Calculated properties

We ran TASK on orthorhombic HfSn2GeO8 (space group Immm, No. 71) and found that its average electron effective mass is 0.32 m_0.
We ran DFT-PBEsol on monoclinic BaSr3Sn2Te6 (barium strontium tin telluride) (space group Cm, No. 8) and found that its average electron effective mass is 0.22 m_0.
We ran r2SCAN+D3(BJ) on triclinic Al2Cl2IBr3 (space group P1, No. 1) and found that its average electron effective mass is 0.90 m_0.
When tetragonal ordered Mg0.2Cd0.8Te (space group I-4, No. 82) is calculated with DFT-PBEsol, the average electron effective mass is 0.08 m_0.
When cubic Ba3PCl3 (space group Pm-3m, No. 221) is calculated with DFT-PBEsol, the average electron effective mass is 0.39 m_0.
When rhombohedral Be3Zn2Se2Te3 (space group R3m, No. 160) is calculated with LDA+U, the average electron effective mass is 0.18 m_0.
We ran optB88-vdW on orthorhombic FrPdH (francium palladium hydride) (space group Cmcm, No. 63) and found that its average electron effective mass is 0.51 m_0.
We ran DFT (LDA) on monoclinic K2BaSrI6 (potassium barium strontium iodide) (space group C2/m, No. 12) and found that its average electron effective mass is 0.76 m_0.
When tetragonal Zr2N2O (space group I4/mmm, No. 139) is calculated with PBEsol+U (remark: doubtful), the average electron effective mass is 0.32 m_0.
When rhombohedral Zr2Pt2GeC (space group R3m, No. 160) is calculated with HLE17, the average electron effective mass is 0.11 m_0.
When trigonal Hg2BeSSe2 (space group P3m1, No. 156) is calculated with HISS, the average electron effective mass is 0.11 m_0.
We ran hybrid DFT (HSE06) on orthorhombic Cd3HgSSeTe2 (space group Amm2, No. 38) and found that its average electron effective mass is 0.08 m_0.
We ran DFT (LDA) on monoclinic Y2B2O4SeS (space group Cm, No. 8) and found that its average electron effective mass is 1.54 m_0.
We ran r2SCAN+D3(BJ) on triclinic ordered InBr2.5Cl0.5 (space group P1, No. 1) and found that its average electron effective mass is 0.42 m_0.
We ran WC on trigonal NaCaYF6 (sodium calcium yttrium fluoride) (space group P3, No. 143) and found that its average electron effective mass is 0.58 m_0.
When hexagonal AgCN (space group P6mm, No. 183) is calculated with optB88-vdW, the average electron effective mass is 0.38 m_0.
When rhombohedral Ga7P4As3 (space group R3m, No. 160) is calculated with EV93, the average electron effective mass is 0.18 m_0.
We ran revTPSS on trigonal Cd2ZnSeTe2 (space group P3m1, No. 156) and found that its average electron effective mass is 0.08 m_0.
We ran DFT-PBEsol on tetragonal ordered AlAs0.5Sb0.5 (space group I-42d, No. 122) (remark: doubtful) and found that its average electron effective mass is 0.32 m_0.
When trigonal In5AlP3As3 (space group P3m1, No. 156) is calculated with DFT-PBEsol, the average electron effective mass is 0.03 m_0.
When rhombohedral Pb4HgSTe4 (space group R3m, No. 160) is calculated with DFT (r2SCAN), the average electron effective mass is 0.20 m_0.
We ran DFT-PBEsol on orthorhombic BaAu2SnSe4 (barium gold tin selenide) (space group I222, No. 23) and found that its average electron effective mass is 0.43 m_0.
When monoclinic MgCd4Se3S2 (space group C2, No. 5) is calculated with DFT (r2SCAN), the average electron effective mass is 0.15 m_0.
When MgSc2HfO6 (space group R-3) is calculated with WC, the average electron effective mass is 2.59 m_0.